Simulation summary

HSE06 predicts that monoclinic Rb2LaBiS4 (P2/m) has a formation energy of -1.44 eV atom⁻¹. OFR2 gives orthorhombic TaPt3 (Pmmn) a formation energy of -0.73 eV atom⁻¹. r²SCAN gives rhombohedral rubidium lead bromide (R-3c) a formation energy of -1.56 eV atom⁻¹. AM05 gives tetragonal CaPdPtGe2 (I-4m2) a formation energy of -0.74 eV atom⁻¹. r²SCAN gives rhombohedral KMnBr6 (R-3) a formation energy of -1.01 eV atom⁻¹. r²SCAN gives antifluorite potassium hexabromoiridate(IV) a formation energy of -1.21 eV atom⁻¹. PET-OMat-S (machine-learned potential) gives tetragonal Ti2Nb3Co5 (P4/mmm) a formation energy of -0.21 eV atom⁻¹. r²SCAN predicts that tetragonal ordered CdS0.25Se0.5Te0.25 (I-42m) has a formation energy of -0.71 eV atom⁻¹. r²SCAN gives orthorhombic LuPdAl (Pnma) a formation energy of -0.93 eV atom⁻¹. PET-OMat-S (machine-learned potential) predicts that Mn4AuC2As (P-6m2) has a formation energy of -0.08 eV atom⁻¹. RPA@r2SCAN predicts that trigonal ordered In0.5Al0.5As (P3m1) has a formation energy of -0.46 eV atom⁻¹. PBEsol gives rhombohedral In7Bi3As2Sb2 (R3m) a formation energy of -0.02 eV atom⁻¹. PBEsol gives tetragonal Rh3Ni3Ru2Al8 (P4/mmm) (P4/mmm-ordered, unlike-pair fraction 50%) a formation energy of -0.84 eV atom⁻¹. LDA gives Pb3S2Te (C2/m) (C2/m order) (remark: doubtful: it includes the strain energy of another functional's geometry) a formation energy of -0.48 eV atom⁻¹. RPA@r2SCAN gives rhombohedral Ti2Mo2C3 (R3m) (remark: doubtful: it includes the strain energy of another functional's geometry) a formation energy of -0.40 eV atom⁻¹. PET-MAD-S 1.6 (machine-learned potential) predicts that rhombohedral SrPdF6 (R-3m) has a formation energy of -2.59 eV atom⁻¹.